Within HSE, V_O near the a-Al2O3/a-InGaZnO4 interface (3.8 Å into the amorphous InGaZnO4 from interface 1, at a site bonded to 3 Ga) (remark: one site in one model) is found to have a net spin magnetic moment in charge state +2 of 0.00 Bohr magnetons and a closest Ga–Ga distance across the vacancy at charge +2 of 3.30 angstrom.
Within B3LYP-D4/C-PCM, the second intermediate in the aqueous cleavage of the Ge-Si bond of GeH(OH)2-SiH3 (a cluster model of SiGe) by F⁻ (3 further explicit waters, etchant at 1 mol/L, associative path; at this point: with the bond broken and a new group on the center) is found to have an internuclear distance of the scissile Ge–Si bond to the leaving group of 4.417 angstrom, a length of the new Ge-F bond of 1.789 angstrom and a new bond–leaving group bond angle of 75 deg.